Calculated properties

O penetration into Ru(0001), the most weakly bound atom of an adsorbed layer of 10.5 O atoms/nm² (6 per cell), with the others left on the surface, from its most stable site on the surface to that up to 2.15 Å deep / BEEF-vdW + harmonic transition-state theory on rescaled rev-vdW-DF2 geometries and vibrations (remark: not checked against measurements) / log10 of the rate constant in s⁻¹ (200 °C) -25.7 / log10 of the rate constant in s⁻¹ (300 °C) -18.9 / log10 of the rate constant in s⁻¹ (400 °C) -14.2
a single Pt adatom on Ti(0001) under 3% of biaxial compression / RPBE (remark: the same calculation in r2SCAN+rVV10 missed its lab check on metal adatoms; probably depends on the cell's size; the clean slab's structure differs between functionals) / adsorption energy from the free atom (negative if bound) -6.577 eV
amorphous In-Ga oxide (In:Ga = 1:2), O atom (neighbours Ga at 1.78 Å (which has 4 O), In at 2.12 Å (6 O), In at 2.22 Å (6 O)), defect-free, quenched sample 8, 1 eV broadening, energy scale calibrated to ZnO's measured peak / r²SCAN with half a core hole (remark: not checked against measurements; a learned potential made the glass) / peak cross-section of the O K-edge absorption (1st of 3 peaks) 0.93 Mb / peak cross-section of the O K-edge absorption (2nd of 3 peaks) 0.87 Mb / peak cross-section of the O K-edge absorption (3rd of 3 peaks) 0.73 Mb
alpha-quartz SiO2 in P3221, Ga on Si's site next to Sn on Si's site, charge 0, spin 1/2, about C1 symmetry, nucleus: Si with 4 O at 1.60 to 1.62 Å, 4.68 Å from the atom with the most spin / HSE / net spin on the atom (in its Voronoi cell) 0.000 electrons
amorphous In-Ga-Zn-O (In:Ga:Zn = 3:1:1), O atom (bonded to 3 In and 1 Zn; 3.47 Å from the defect) at interstitial H (charge +1; as a hydroxyl; nearest metals Ga at 2.4 Å, Zn at 2.4 Å, Zn at 2.7 Å, In at 3.0 Å and In at 3.2 Å) / LAK on r²SCAN geometries (remark: such values missed their lab check; a learned potential made the glass) / quadrupole coupling C_Q of ¹⁷O -2.06 MHz
the product complex of the gas-phase ligand exchange Ta(CH3O)5 + SiH2Cl2 → Ta(CH3O)4Cl + SiH2ClOCH3, singlet / PW6B95-D3(BJ)//ωB97X-D3(BJ) (remark: not checked against measurements) / enthalpy at 298 K relative to the separated reactants -123.8 kJ/mol
surfaceward diffusion of B at RhSi(011) with the MnP structure (Si termination), axes b < a < c, 1.3 B atoms/nm², from its most stable site 2.15 to 4.3 Å deep to that up to 2.15 Å deep / BEEF-vdW + harmonic transition-state theory on rescaled rev-vdW-DF2 geometries and vibrations (remark: not checked against measurements) / log10 of the rate constant in s⁻¹ (200 °C) 1.0 / log10 of the rate constant in s⁻¹ (300 °C) 3.1 / log10 of the rate constant in s⁻¹ (400 °C) 4.5
amorphous Zn₂SiO₄ with one added La atom, charge +3, mean over cells / DD-PBE0 on r²SCAN geometries (remark: not checked against measurements; a learned potential made the glass; a lower path may be missing) / barrier to migrate 10 Å from its lowest site 3.80 eV
amorphous Ga₂O₃, O atom (bonded to 3 Ga; 3.14 Å from the defect) at interstitial H (charge -1; as a hydroxyl; nearest metals Ga at 2.4 Å, Ga at 2.4 Å, Ga at 2.5 Å, Ga at 3.0 Å and Ga at 3.2 Å) / HSE06 on r²SCAN geometries (remark: such values missed their lab check; a learned potential made the glass; metals trap two of the electrons) / quadrupole coupling C_Q of ¹⁷O 5.26 MHz
amorphous In-Zn oxide (In:Zn = 1:5), In atom (bonded to 5 O; to 6 O without the defect; 2.53 Å from the defect) at an O vacancy (charge 0; the missing O was bonded to 1 In and 3 Zn; nearest metals Zn at 1.5 Å, Zn at 2.0 Å, Zn at 2.4 Å, In at 2.5 Å and Zn at 3.1 Å) / r²SCAN (remark: not checked against measurements; a learned potential made the glass; with the core hole its sign may differ) / initial-state In 1s binding-energy shift (relative to its element's mean in the defect-free film) 0.12 eV / initial-state In 1s binding-energy shift (relative to the same atom without the defect) 0.23 eV
gallium nitride (GaN), complex formed by Mn at the Ga position and F in an interstitial position, charge 0, spin 3/2, about Cs symmetry, nucleus: Ga with 4 N at 1.93 to 1.94 Å, 3.26 Å from the atom with the most spin, mean of 2 alike / r²SCAN on HSE06 geometries (remark: the isotropic part lacks core polarization; in a test radical the isotropic part was over 25% off the all-electron value) / isotropic ⁶⁹Ga hyperfine coupling a 27.1 MHz / axial ⁶⁹Ga hyperfine coupling b (A∥ = a + 2b) 1.73 MHz
single Sn adatom on clean Si(100)-p(2×2) with buckled dimers / r²SCAN+rVV10 (remark: this method missed its lab check on metal adatoms) / adsorption energy from the free atom (negative if bound) -3.484 eV